First-principles data

| crystal | symmetry | case | expt. | method | remark | magnetic moment per atom [μB per atom] |
|---|---|---|---|---|---|---|
| Br1 I1 Ni1 | R3m | +3% biaxial strain in (0001), no Poisson relaxation | - | PBE | - | 0.00 |
| B2 CuTi | Pm-3m | - | - | LDA | doubtful | 0.28 |
| BeNiO2 | P3m1 | - | - | r²SCAN | - | 0.50 |
| Co2 Mn2 N1 | Cmmm | shear strain of +4.5% between the [010] and [100] directions | - | PBEsol | - | 1.32 |
| Fe | Fm-3m | - | Fe (cubic): saturation moment per atom 2.22 μB (low temperature) | PBEsol | doubtful | 0.42 |
| Fe4 Pt1 | I4/mmm | - | - | PBE | - | 2.24 |
| C1 La1 Mn2 | P6222 | - | - | PBE | - | 1.22 |
| Cr3 O12 W1 | Pmm2 | with the lattice vectors of WRe3O12 | - | r²SCAN | - | 0.00 |